Simulation summary

[PBEsol ΔSCF on HSE06 geometries] Si(001)–SiO2 interface, Si atom (bonded to 1 O at 1.64 Å and 3 Si at 2.40 to 2.58 Å; 1.3 Å from the defect's centre; 0.6 Å into the Si from the interface) at an O vacancy (charge 0; 0.3 Å into the Si from the interface) in a stack (remark: atoms' shifts narrowly missed their lab check; one small model of the interface; the frozen core made Si's shifts 12% too large in test molecules): Si 2p core-level shift relative to the mean binding energy inside defect-free Si = 1.04 eV, initial-state Si 2p CLS vs. the mean line of the defect-free Si interior = 0.84 eV, ΔBE(Si 2p), final-state term, w.r.t. mean line inside defect-free Si = 0.20 eV
[HSE06 ΔSCF on r²SCAN geometries] Si, platinum–sulfur defect pair (Pt_Si–S_Si), charge +2, atom: Si with 3 Si at 2.34 to 2.36 Å and 1 S at 2.35 Å, 2.4 Å from the defect (remark: such values missed their lab check; one k-point can split like atoms by about 0.3 eV; the frozen core may make Si's shifts 10 to 20% too large): Si 2p core-level shift (CLS) referenced to the ideal bulk crystal = 1.52 eV
[r²SCAN ΔSCF on HSE06 geometries] SiO2 on the polar faces of 4H-SiC, Si atom (bonded to 3 C at 1.84 to 1.86 Å; 2.1 Å from the defect's centre; 5.8 Å into the 4H-SiC from the interface at the Si face (0001) of 4H-SiC) at a C vacancy with 3 N in place of 3 Si beside it (charge +2; spin moment 1 μB; 3.7 Å into the 4H-SiC from the interface at the Si face (0001) of 4H-SiC) in a stack (remark: atoms' shifts narrowly missed their lab check; one small model of the interface; the mean of any spin-split line; includes a wider rearrangement of the stack; atoms move off their sites; the frozen core made Si's shifts 12% too large in test molecules): ΔBE (Si 2p, same atom, with defect minus without) = 0.11 eV